Calculated properties

| Compound | Symmetry | Case | Functional | Remark | Result | expt. |
|---|---|---|---|---|---|---|
| cubic diamond (carbon) | - | +2.4% uniaxial strain along [111] | r2SCAN+D4 | - | E_strained − E_unstrained 11.87 meV per atom; σ_uniaxial (tensile > 0) 27.50 GPa | - |
| Y3Zn | P4/mmm | - | HSE06 | - | DOS within ~0.4 eV of EF 0.988 states/eV per atom | - |
| B4Sb3As | P-43m | - | r²SCAN | - | average κL at 300 K 198.2 W/mK; isotopically pure lattice thermal conductivity κ_pure at 300 K, averaged over x, y and z 288.7 W/mK | - |
| CaAlSi | Imma | - | PET-OMAD-S (machine-learned potential) | - | G_VRH 41.45 GPa; polycrystalline Young's modulus (Hill) 102.2 GPa; Poisson's ratio (Voigt–Reuss–Hill average) 0.233; longitudinal acoustic velocity (polycrystalline average) 6.557 km/s; vt (polycrystal) 3.868 km/s; Debye temperature ΘD from the average sound velocity 478.1 K | - |
| indium orthoarsenate | Cmcm | - | PBEsol | - | average volume per atom 13.1 A^3/atom | - |
| Sn6S2Se3Te | P2/m | - | PBEsol | - | average volume per atom 26.1 A^3/atom | - |
| AuPdIn2 | Pm | - | r2SCAN+SOC | doubtful | average electron speed at the Fermi level 7.945 10⁵ m/s | - |
| rhombohedral nickel(III) fluoride | R-3c | - | BLYP | - | total magnetic moment per atom 0.25 μ_B/atom | - |
| NbNiSi | I4/mmm | on the lattice of ZrNiSi | HSE06 | - | calculated band gap 0.00 eV | - |
| PdNi3Si4 | Amm2 | +2% biaxial strain in the (100) plane, other dimensions held | HSE06 | - | DOS within ~0.2 eV of EF 0.205 states/eV per atom | - |
| Y4CNO2 | I4/mmm | - | PBEsol | - | resistivity ρ at 300 K 21.3 μΩ·cm | - |
| V3Au5 | Amm2 | - | r²SCAN | - | DOS within ~0.2 eV of EF 0.783 states/eV per atom; spin polarisation in the vicinity of the Fermi level 32.65 %; max. atomic spin moment ms 2.228 μB | - |
| ordered Cd0.25Hg0.75Te | P-4m2 | - | PBEsol+D3(BJ) | - | softest optical mode frequency at q = 0 (negative if unstable) 14.71 cm^-1 | - |
| La2Au3Ag | Pmm2 | - | MACE-MPA-0 (machine-learned potential) | without LO-TO splitting | maximum zone-center phonon frequency (no LO-TO splitting) 151 cm^-1 | - |
| L21 Rh2CuSn | - | - | r²SCAN | - | compression modulus 199 GPa | - |
| K2MgZnF6 | Fm-3m | - | PBEsol | doubtful | directionally averaged hole effective mass (harmonic mean) 4.600 m_e | - |
| In3Al3NP5 | P3m1 | - | HISS | - | average volume per atom 20.9 A^3/atom | - |
| chalcopyrite silver gallium disulfide | - | -1.2% uniaxial strain along [110] | r²SCAN | - | E_strained − E_unstrained 0.624 meV per atom; σ_uniaxial (tensile > 0) -0.774 GPa | - |
| KAcPb2Se4 | I4/mmm | - | HSE06 | - | calculated band gap 1.53 eV | - |
| Cu4TiTe4 | I-42m | - | PET-OMat-S (machine-learned potential) | - | G_VRH 24.43 GPa; polycrystalline Young's modulus (Hill) 63.39 GPa; elastic stiffness coefficient c11 75.17 GPa; elastic stiffness coefficient c12 37.27 GPa; elastic stiffness coefficient c13 41.00 GPa; elastic stiffness coefficient c33 81.59 GPa | - |
| TaMnIr2 | I-4m2 | - | PET-OMat-S (machine-learned potential) | not the ground state | compression modulus 216 GPa | - |
| TlInSeCl6 | I-4 | on the lattice of TlInSeBr6 | TM | - | calculated smallest valence-to-conduction band gap at the same k-point 2.711 eV | - |
| Cu2ZnSnSe3S | Cm | on the lattice of Cu2CdSnSe3S | HSE06 | - | calculated band gap 0.69 eV | Cu2ZnSn(S0.25Se0.75)4 (alloy, kesterite, I-4): optical gap = 1.1 eV (film, solar cell absorber, S/(S+Se) ratio by EDS, external quantum efficiency) |
| Ni3In2Bi | P-6m2 | - | SevenNet-0 (machine-learned potential) | without LO-TO splitting | maximum zone-center phonon frequency (no LO-TO splitting) 208 cm^-1 | - |